Relaxed structures from a DFT study of Ru on Ta's site at the 1/2⟨111⟩ 71° mixed dislocation in Ta (Im-3m)

They can include metastable forms and reference structures, such as a clean host or a free molecule. Learned potentials proposed many of the starting structures, and made any amorphous part.

The defect in the dipole's cell (RuTa413), relaxed in PBEsol with the first 231 atoms held:
414
Lattice="30.8487 0 -0.4737 1.2608 27.9065 0.4453 0 0 8.5265" pbc="T T T"
Ta 14.874 15.332 0.028
Ta 7.152 10.682 0.148
Ta 10.999 13.112 0.087
Ta 7.092 15.407 0.147
Ta 19.155 22.257 0.098
Ta 10.897 8.396 0.165
Ta 3.28 12.8 0.208
Ta 23.549 24.294 0.231
Ta 4.018 3.467 0.433
Ta 8.194 5.916 0.442
Ta 27.9 21.998 0.473
Ta 8.321 1.388 0.553
Ta 12.544 3.618 0.685
Ta 25.194 19.517 0.75
Ta 13.573 13.009 0.996
Ta 13.613 17.757 0.997
Ta 17.624 19.985 0.979
Ta 9.647 20.142 1.04
Ta 5.534 22.376 1.026
Ta 13.698 22.417 1.038
Ta 1.227 24.447 0.955
Ta 9.606 24.735 1.019
Ta 5.402 26.893 0.951
Ta 6.077 8.172 1.098
Ta 9.707 10.812 1.052
Ta 5.829 12.969 1.112
Ta 9.69 15.467 1.05
Ta 5.74 17.719 1.105
Ta 21.946 22.139 1.067
Ta 17.883 24.565 1.094
Ta 13.751 26.983 1.077
Ta 1.963 15.114 1.179
Ta 1.703 19.909 1.154
Ta 26.382 24.253 1.28
Ta 2.677 1.157 1.415
Ta 6.875 3.611 1.431
Ta 30.835 22.162 1.491
Ta 11.108 1.388 1.567
Ta 11.217 5.923 1.664
Ta 31.465 17.425 1.678
Ta 27.564 19.526 1.82
Ta 8.526 8.387 1.937
Ta 16.213 17.662 1.913
Ta 20.225 19.872 1.871
Ta 4.061 24.584 1.924
Ta 8.203 26.988 1.936
Ta 12.26 10.707 1.957
Ta 8.401 13.1 2.016
Ta 12.291 15.434 1.957
Ta 8.356 17.796 2.011
Ta 4.319 20.026 2.043
Ta 12.322 20.127 1.968
Ta 16.417 22.349 1.992
Ta 8.263 22.433 1.974
Ta 12.353 24.729 1.994
Ta 4.626 10.489 2.079
Ta 4.515 15.278 2.082
Ta 24.877 21.99 2.094
Ta 20.705 24.43 2.068
Ta 16.543 26.885 2.065
Ta 5.258 5.752 2.266
Ta 29.218 24.302 2.327
Ta 5.515 1.293 2.397
Ta 9.711 3.66 2.478
Ta 13.907 1.295 2.568
Ta 22.75 19.713 2.738
Ta 30.013 19.743 2.659
Ta 2.568 26.757 2.815
Ta 10.998 13.112 2.929
Ta 14.874 15.332 2.871
Ta 10.988 17.809 2.925
Ta 14.983 20.069 2.899
Ta 2.786 22.284 2.927
Ta 19.155 22.257 2.94
Ta 10.982 22.448 2.926
Ta 6.848 24.683 2.892
Ta 10.978 27.022 2.926
Ta 10.897 8.396 3.007
Ta 7.152 10.682 2.99
Ta 7.092 15.407 2.989
Ta 3.157 17.596 3.046
Ta 6.974 20.103 2.959
Ta 15.106 24.668 2.965
Ta 3.28 12.8 3.051
Ta 23.549 24.294 3.073
Ta 4.018 3.467 3.275
Ta 8.194 5.916 3.284
Ta 27.9 21.998 3.315
Ta 8.321 1.388 3.396
Ta 12.544 3.618 3.527
Ta 25.193 19.517 3.592
Ta 13.573 13.009 3.838
Ta 13.613 17.757 3.839
Ta 17.624 19.985 3.821
Ta 1.227 24.447 3.798
Ta 5.402 26.893 3.793
Ta 6.078 8.172 3.94
Ta 9.707 10.812 3.894
Ta 9.69 15.466 3.893
Ta 5.74 17.719 3.947
Ta 9.647 20.142 3.882
Ta 21.946 22.139 3.909
Ta 5.534 22.376 3.869
Ta 13.698 22.417 3.88
Ta 17.883 24.565 3.937
Ta 9.606 24.735 3.861
Ta 13.751 26.983 3.919
Ta 5.829 12.969 3.954
Ta 1.963 15.114 4.021
Ta 1.703 19.909 3.996
Ta 26.382 24.253 4.122
Ta 2.677 1.157 4.257
Ta 6.875 3.611 4.273
Ta 30.835 22.162 4.333
Ta 11.108 1.388 4.409
Ta 11.216 5.923 4.506
Ta 31.465 17.425 4.52
Ta 27.564 19.526 4.662
Ta 20.225 19.872 4.714
Ta 8.527 8.387 4.779
Ta 12.26 10.707 4.799
Ta 12.291 15.434 4.799
Ta 16.213 17.662 4.755
Ta 12.322 20.127 4.81
Ta 16.417 22.349 4.834
Ta 8.263 22.433 4.816
Ta 4.061 24.584 4.767
Ta 12.353 24.729 4.836
Ta 8.203 26.988 4.778
Ta 4.626 10.489 4.921
Ta 8.401 13.1 4.858
Ta 4.515 15.278 4.924
Ta 8.356 17.796 4.853
Ta 4.319 20.026 4.885
Ta 24.877 21.99 4.937
Ta 20.705 24.43 4.911
Ta 16.543 26.885 4.907
Ta 5.258 5.752 5.108
Ta 5.515 1.293 5.239
Ta 29.218 24.302 5.169
Ta 9.711 3.66 5.32
Ta 13.907 1.295 5.41
Ta 30.013 19.743 5.501
Ta 22.75 19.713 5.581
Ta 14.874 15.332 5.713
Ta 14.984 20.069 5.741
Ta 6.848 24.683 5.734
Ta 2.568 26.757 5.657
Ta 10.897 8.396 5.849
Ta 7.152 10.682 5.833
Ta 10.999 13.113 5.771
Ta 7.092 15.407 5.831
Ta 10.988 17.809 5.767
Ta 6.974 20.103 5.801
Ta 2.786 22.284 5.769
Ta 19.155 22.257 5.782
Ta 10.982 22.448 5.768
Ta 15.106 24.668 5.807
Ta 10.978 27.022 5.768
Ta 3.28 12.8 5.893
Ta 3.157 17.596 5.889
Ta 23.549 24.295 5.915
Ta 4.018 3.467 6.117
Ta 8.194 5.916 6.127
Ta 8.321 1.388 6.238
Ta 27.899 21.998 6.158
Ta 12.544 3.618 6.369
Ta 25.194 19.517 6.434
Ta 1.227 24.447 6.64
Ta 5.402 26.893 6.635
Ta 9.707 10.812 6.736
Ta 13.573 13.009 6.68
Ta 9.69 15.467 6.735
Ta 13.613 17.757 6.681
Ta 17.624 19.985 6.663
Ta 9.647 20.142 6.724
Ta 5.534 22.376 6.711
Ta 13.698 22.417 6.722
Ta 9.606 24.735 6.703
Ta 6.077 8.172 6.782
Ta 5.829 12.969 6.796
Ta 5.74 17.719 6.789
Ta 1.703 19.909 6.838
Ta 21.946 22.139 6.751
Ta 17.883 24.565 6.779
Ta 13.751 26.983 6.761
Ta 1.963 15.114 6.864
Ta 26.382 24.253 6.964
Ta 2.677 1.157 7.099
Ta 6.875 3.611 7.115
Ta 30.835 22.162 7.175
Ta 11.108 1.388 7.251
Ta 11.217 5.923 7.347
Ta 31.465 17.425 7.362
Ta 27.564 19.526 7.504
Ta 8.527 8.387 7.621
Ta 12.26 10.707 7.641
Ta 12.291 15.434 7.642
Ta 16.213 17.662 7.598
Ta 20.225 19.872 7.555
Ta 4.061 24.584 7.609
Ta 8.203 26.988 7.62
Ta 8.401 13.1 7.7
Ta 8.356 17.796 7.695
Ta 4.319 20.026 7.727
Ta 12.322 20.127 7.653
Ta 16.417 22.349 7.676
Ta 8.263 22.433 7.659
Ta 12.353 24.729 7.678
Ta 16.543 26.885 7.75
Ta 4.626 10.49 7.763
Ta 4.515 15.278 7.767
Ta 24.877 21.99 7.778
Ta 20.705 24.43 7.752
Ta 5.258 5.752 7.95
Ta 29.218 24.303 8.01
Ta 5.515 1.293 8.081
Ta 9.712 3.66 8.162
Ta 13.907 1.295 8.252
Ta 30.014 19.743 8.343
Ta 22.751 19.713 8.422
Ta 2.568 26.757 8.5
Ta 10.988 17.809 8.61
Ta 6.974 20.103 8.643
Ta 14.983 20.069 8.584
Ta 2.786 22.284 8.612
Ta 10.982 22.448 8.611
Ta 6.848 24.683 8.577
Ta 15.106 24.668 8.65
Ta 10.978 27.022 8.611
Ta 3.157 17.596 8.731
Ta 22.343 0.932 -0.166
Ta 18.215 3.349 -0.182
Ta 30.35 10.192 -0.194
Ta 30.262 14.942 -0.197
Ta 26.484 3.178 -0.097
Ta 22.406 5.509 -0.132
Ta 30.554 5.539 -0.116
Ta 26.43 7.773 -0.135
Ta 18.469 7.926 -0.056
Ta 22.486 10.142 -0.093
Ta 26.402 12.444 -0.129
Ta 22.52 14.897 -0.086
Ta 30.69 1.022 -0.036
Ta 14.782 10.531 0.032
Ta 18.662 12.707 -0.029
Ta 3.539 8.004 0.232
Ta 19.364 26.752 0.203
Ta 27.772 26.525 0.362
Ta 16.732 1.162 0.709
Ta 25.114 0.894 0.834
Ta 20.99 3.244 0.783
Ta 25.103 5.478 0.837
Ta 16.943 5.656 0.82
Ta 29.117 7.809 0.789
Ta 25.098 10.09 0.837
Ta 28.998 12.501 0.769
Ta 25.092 14.795 0.83
Ta 28.939 17.228 0.767
Ta 29.24 3.233 0.866
Ta 21.125 7.845 0.864
Ta 17.314 10.371 0.938
Ta 21.219 12.575 0.877
Ta 17.432 15.197 0.94
Ta 21.311 17.377 0.881
Ta 13.342 8.198 1.019
Ta 2.086 10.318 1.183
Ta 22.187 26.617 1.189
Ta 2.457 5.629 1.301
Ta 30.577 26.622 1.362
Ta 19.552 1.029 1.687
Ta 15.393 3.483 1.69
Ta 27.728 10.112 1.745
Ta 27.688 14.807 1.742
Ta 27.886 0.931 1.823
Ta 23.743 3.194 1.763
Ta 27.817 5.483 1.782
Ta 19.686 5.571 1.765
Ta 23.772 7.786 1.825
Ta 19.887 10.238 1.845
Ta 23.805 12.466 1.799
Ta 19.974 15.048 1.847
Ta 23.832 17.201 1.8
Ta 15.873 8.039 1.887
Ta 16.12 12.859 1.908
Ta 0.725 12.633 2.148
Ta 0.924 7.887 2.183
Ta 24.985 26.527 2.191
Ta 1.18 3.331 2.306
Ta 30.347 10.189 2.65
Ta 30.261 14.943 2.645
Ta 22.344 0.938 2.678
Ta 26.475 3.194 2.746
Ta 18.22 3.352 2.662
Ta 22.392 5.486 2.701
Ta 30.55 5.541 2.728
Ta 14.152 5.773 2.692
Ta 26.459 7.773 2.698
Ta 22.475 10.167 2.741
Ta 26.395 12.43 2.715
Ta 26.384 17.097 2.706
Ta 30.688 1.023 2.806
Ta 18.487 7.927 2.787
Ta 18.664 12.706 2.814
Ta 22.519 14.893 2.758
Ta 18.781 17.537 2.82
Ta 14.784 10.53 2.875
Ta 19.365 26.753 3.046
Ta 3.538 8.004 3.075
Ta 27.772 26.527 3.205
Ta 16.734 1.164 3.552
Ta 20.997 3.255 3.635
Ta 29.107 7.811 3.64
Ta 28.995 12.501 3.61
Ta 28.939 17.23 3.609
Ta 25.113 0.899 3.674
Ta 29.237 3.236 3.707
Ta 25.083 5.517 3.69
Ta 16.949 5.658 3.661
Ta 21.171 7.848 3.717
Ta 25.076 10.056 3.688
Ta 21.221 12.571 3.725
Ta 25.093 14.792 3.67
Ta 21.311 17.376 3.724
Ta 17.317 10.368 3.778
Ta 17.434 15.196 3.782
Ta 13.341 8.197 3.86
Ta 2.083 10.318 4.025
Ta 22.188 26.62 4.031
Ta 2.454 5.629 4.144
Ta 30.577 26.622 4.203
Ta 19.555 1.032 4.531
Ta 15.394 3.483 4.531
Ta 23.741 3.205 4.604
Ta 27.81 5.491 4.623
Ta 19.699 5.575 4.608
Ru 23.773 7.791 4.627
Ta 27.72 10.108 4.586
Ta 23.801 12.46 4.641
Ta 27.688 14.808 4.585
Ta 23.832 17.2 4.641
Ta 27.886 0.931 4.666
Ta 15.872 8.039 4.73
Ta 19.896 10.241 4.686
Ta 16.122 12.858 4.749
Ta 19.976 15.044 4.688
Ta 0.919 7.888 5.027
Ta 0.725 12.633 4.99
Ta 24.985 26.528 5.032
Ta 1.179 3.332 5.147
Ta 22.344 0.936 5.521
Ta 18.22 3.353 5.503
Ta 22.429 5.549 5.541
Ta 14.153 5.772 5.533
Ta 26.389 7.777 5.54
Ta 30.347 10.19 5.492
Ta 26.398 12.437 5.547
Ta 30.261 14.941 5.487
Ta 26.384 17.097 5.548
Ta 30.689 1.024 5.648
Ta 26.479 3.188 5.578
Ta 30.549 5.54 5.57
Ta 18.481 7.928 5.617
Ta 22.505 10.111 5.584
Ta 22.52 14.894 5.601
Ta 14.784 10.531 5.717
Ta 18.664 12.707 5.657
Ta 18.781 17.537 5.662
Ta 3.539 8.004 5.917
Ta 19.363 26.752 5.888
Ta 27.771 26.528 6.046
Ta 16.735 1.163 6.393
Ta 25.114 0.899 6.516
Ta 29.236 3.235 6.549
Ta 21 3.259 6.467
Ta 25.118 5.455 6.531
Ta 16.949 5.658 6.503
Ta 29.101 7.81 6.472
Ta 25.11 10.116 6.53
Ta 28.994 12.5 6.452
Ta 25.093 14.791 6.512
Ta 28.939 17.229 6.451
Ta 21.098 7.846 6.557
Ta 17.317 10.367 6.62
Ta 21.224 12.563 6.56
Ta 17.434 15.198 6.623
Ta 21.311 17.376 6.566
Ta 13.343 8.197 6.702
Ta 2.084 10.317 6.866
Ta 22.186 26.62 6.872
Ta 2.455 5.631 6.985
Ta 30.577 26.623 7.045
Ta 19.555 1.033 7.373
Ta 23.735 3.195 7.445
Ta 15.393 3.482 7.372
Ta 19.69 5.565 7.448
Ta 23.772 7.786 7.43
Ta 27.728 10.108 7.427
Ta 27.69 14.812 7.428
Ta 27.889 0.927 7.509
Ta 27.82 5.487 7.465
Ta 19.887 10.244 7.527
Ta 23.8 12.468 7.483
Ta 19.975 15.043 7.531
Ta 23.832 17.201 7.483
Ta 15.869 8.039 7.573
Ta 16.122 12.858 7.591
Ta 0.726 12.633 7.831
Ta 0.919 7.887 7.869
Ta 24.985 26.526 7.873
Ta 1.18 3.332 7.989
Ta 14.15 5.772 8.376
Ta 26.384 17.099 8.39
Ta 18.781 17.537 8.504
